Simulation summary

With r2SCAN, we obtain for CaFeNiP₂ (I4̄m2, #119) a volume per atom of 14.8 Å³ per atom.
Calculations on RbKSiTe₃ (P1̄, #2) with r²SCAN+rVV10 yield a volume per atom of 38.6 Å³ per atom.
With r2SCAN, we obtain for TaNi₃Pd₂ (Cmmm, #65) a volume per atom of 13.0 Å³ per atom.
With r2SCAN, we obtain for Ni₁₂IrPt₃ (P4/mmm, #123) a volume per atom of 11.8 Å³ per atom.
With r2SCAN, we obtain for NaLiNiH4 (I4mm) a volume per atom of 8.8 Å³ per atom.
Calculations on Y₃Sc₂Ru₂ (C2/m, #12) with r2SCAN yield a volume per atom of 23.9 Å³ per atom.
With r2SCAN, we obtain for Sr₃Ag₇Zn₂ (R3̄m, #166) a volume per atom of 22.1 Å³ per atom.
Calculations on CuCoAlO₄ (P4₁22, #91) with r²SCAN+U yield a volume per atom of 9.8 Å³ per atom.
Calculations on NbCoSi (Pnma, #62) with r2SCAN yield a volume per atom of 13.2 Å³ per atom.
With r2SCAN, we obtain for SrCoSn₃ (I4mm, #107) a volume per atom of 24.2 Å³ per atom.
Calculations on Ba(PF₆)Cl (R3m, #160) with r2SCAN yield a volume per atom of 18.0 Å³ per atom.
Calculations on V₃NiC (P2₁/m, #11) with r2SCAN yield a volume per atom of 11.3 Å³ per atom.
Calculations on TiNbSe (P4/nmm, #129) with r²SCAN+rVV10 yield a volume per atom of 18.6 Å³ per atom.
Calculations on K₂Pa₂UTe₆ (C2/m, #12) with r²SCAN+rVV10 yield a volume per atom of 38.3 Å³ per atom.
With r2SCAN, we obtain for Ti₆CrRu₅ (Immm, #71) a volume per atom of 14.4 Å³ per atom.
Calculations on Cs₃WF₇ (P4/mbm, #127) with r²SCAN+U yield a volume per atom of 21.1 Å³ per atom.